[r2SCAN] Zn2GaAl [P4/mmm]: hyperbolic spectral bandwidth Δ(ħω) = 0.00 eV, average interband dielectric loss factor ε″ over the 800–2500 nm band = 32
[r2SCAN] Au3Mg2Y [No. 164]: hyperbolic spectral bandwidth Δ(ħω) = 0.00 eV, average interband dielectric loss factor ε″ over the 800–2500 nm band = 47
[r2SCAN] AlGa3Cu4Y2 [No. 115]: hyperbolic spectral bandwidth Δ(ħω) = 0.00 eV, average interband dielectric loss factor ε″ over the 800–2500 nm band = 29
[r2SCAN] Ni2PrSi2 [No. 139]: hyperbolic spectral bandwidth Δ(ħω) = 0.00 eV, average interband dielectric loss factor ε″ over the 800–2500 nm band = 24
[r2SCAN] Mg3PtIn3 [P63/mmc]: hyperbolic spectral bandwidth Δ(ħω) = 0.00 eV, average interband dielectric loss factor ε″ over the 800–2500 nm band = 56
[r2SCAN] Cu3NiLa2Sb4 [No. 115]: hyperbolic spectral bandwidth Δ(ħω) = 0.00 eV, average interband dielectric loss factor ε″ over the 800–2500 nm band = 27
[r2SCAN] Al2MgSr2 [No. 71]: hyperbolic spectral bandwidth Δ(ħω) = 0.19 eV, average interband dielectric loss factor ε″ over the 800–2500 nm band = 31
[r2SCAN] Mo6TaHf [No. 38]: hyperbolic spectral bandwidth Δ(ħω) = 0.00 eV, average interband dielectric loss factor ε″ over the 800–2500 nm band = 43
[r2SCAN] SrPd2Ag3 [P6/mmm]: hyperbolic spectral bandwidth Δ(ħω) = 0.00 eV, average interband dielectric loss factor ε″ over the 800–2500 nm band = 25
[r2SCAN] SnPd7P2 [No. 139]: hyperbolic spectral bandwidth Δ(ħω) = 0.00 eV, average interband dielectric loss factor ε″ over the 800–2500 nm band = 34
[r2SCAN] ScPd4In3 [I4/mmm]: hyperbolic spectral bandwidth Δ(ħω) = 0.00 eV, average interband dielectric loss factor ε″ over the 800–2500 nm band = 28
[r2SCAN] Mg2InSn2 [P4/mbm]: hyperbolic spectral bandwidth Δ(ħω) = 0.00 eV, average interband dielectric loss factor ε″ over the 800–2500 nm band = 35
[r2SCAN] Mg4Ca3 [No. 139]: hyperbolic spectral bandwidth Δ(ħω) = 0.00 eV, average interband dielectric loss factor ε″ over the 800–2500 nm band = 32
[r2SCAN] RhMo3Ta4 [No. 47]: hyperbolic spectral bandwidth Δ(ħω) = 0.00 eV, average interband dielectric loss factor ε″ over the 800–2500 nm band = 45
[r2SCAN] SrGa3Al4 [P4/mmm]: hyperbolic spectral bandwidth Δ(ħω) = 0.00 eV, average interband dielectric loss factor ε″ over the 800–2500 nm band = 32
[r2SCAN] Zn2Cu2La3P4 [No. 164]: hyperbolic spectral bandwidth Δ(ħω) = 0.08 eV, average interband dielectric loss factor ε″ over the 800–2500 nm band = 5.8